formula, symmetry, theory, remark, enthalpy of mixing ΔH_mix from the P-6m2 end members La2Zn2GeSn and La2Zn2GeIn [meV/atom]
La4Zn4Ge2InSn, Imm2, HSE12s, doubtful: the cell and its end members may not have kept one structure, 2.694